Calculated properties

| compound | space group | functional | remark | result |
|---|---|---|---|---|
| lithium oxychloride | Pm-3m, No. 221 | evGW0 from r2SCAN | - | smallest direct gap from eigenvalue self-consistent GW0 8.24 eV |
| LaNiSb | P6₃/mmc, No. 194 | r2SCAN | - | formation energy -0.97 eV per atom |
| scheelite-type potassium pertechnetate | - | HSE06 | - | computed bandgap energy 4.76 eV |
| aluminum antimonate | R32, No. 155 | r2SCAN+rVV10, averaged at 300 K | or more | mean hole effective mass mh* 50.00 m0 |
| SnO with 10^18.8 sodium dopant atoms per cubic centimetre, synthesized at 500 °C with the anion share set to 1 | - | HSE (33% exact exchange) defect energies in mass action | - | log₁₀ of the valence-band hole concentration in cm⁻³ 18.68; log₁₀(compensating charge density/cm⁻³) 13.19; supersaturation expressed as a chemical potential difference -0.103 eV |
| GaAlSeS₂ | P-3m1, No. 164 | optB86b-vdW | - | mass density 3.75 g/cm^3 |
| Si: silicon with 2 B, 1 F and 1 H added, and 1 Si removed, in charge state −1, structure 50eff6 | - | PBEsol | - | E_rel (start = 0) 0.55 eV |
| SrPbTeO₆ | P312, No. 149 | r2SCAN+rVV10 | - | formation energy -1.70 eV per atom |